Calculated properties

orthorhombic Hf3ZrC2N2 in Pmm2 / BEEF-vdW / electronic density of states near the Fermi level (within about 0.2 eV) 0.190 states/eV per atom
CuTiGe in I4/mmm / hybrid DFT (HSE06) / electronic density of states near the Fermi level (within about 0.2 eV) 0.256 states/eV per atom
ZrTe in P-6m2 / DFT (r2SCAN) / electronic density of states near the Fermi level (within about 0.2 eV) 0.142 states/eV per atom
cubic MgLu3N in Pm-3m / DFT (LDA) / electronic density of states near the Fermi level (within about 0.2 eV) 1.050 states/eV per atom / modulus of rigidity (Hill average) 58.55 GPa / Hill-averaged Young's modulus 145.1 GPa / c11 161.0 GPa / c12 58.47 GPa / c44 63.99 GPa
trigonal Co2AlSi2 in P-3m1, biaxially strained by +0.75% in the (10-10) plane / HSE12s / electronic density of states near the Fermi level (within about 0.2 eV) 0.218 states/eV per atom / elastic strain energy 1.887 meV per atom / mean in-plane stress (negative in compression) 3.384 GPa
triclinic AuGaTe2 in P1 / vdW-DF-cx / electronic density of states near the Fermi level (within about 0.2 eV) 0.204 states/eV per atom / ⟨v_F⟩ 3.134 10⁵ m/s
NiCoS2 in P-4m2 / r2SCAN+rVV10 (remark: not the ground state) / electronic density of states near the Fermi level (within about 0.2 eV) 0.685 states/eV per atom / ⟨v_F⟩ 3.582 10⁵ m/s / spin polarization ratio near the Fermi energy 47.99 % / max. atomic spin moment m_s 1.569 μB
WMoRhPt in Pmmm / DFT (LDA) / electronic density of states near the Fermi level (within about 0.2 eV) 0.680 states/eV per atom / ⟨v_F⟩ 4.518 10⁵ m/s
tetragonal MoCu2Ag in P4/mmm / HISS+SOC / electronic density of states near the Fermi level (within about 0.2 eV) 0.363 states/eV per atom / ⟨v_F⟩ 5.356 10⁵ m/s
L12 VRh3, +1.5% strain applied along the [111] axis / hybrid DFT (HSE06) / electronic density of states near the Fermi level (within about 0.2 eV) 0.391 states/eV per atom / ⟨v_F⟩ 6.423 10⁵ m/s / elastic strain energy 4.802 meV per atom / uniaxial tensile stress (negative in compression) 7.682 GPa
rhombohedral Ca2Ni3As in R-3m, in the Ca2Rh3As lattice / TM / electronic density of states near the Fermi level (within about 0.2 eV) 0.639 states/eV per atom
tetragonal TiNbWAl in P4mm / WC / electronic density of states near the Fermi level (within about 0.2 eV) 0.567 states/eV per atom / ⟨v_F⟩ 2.715 10⁵ m/s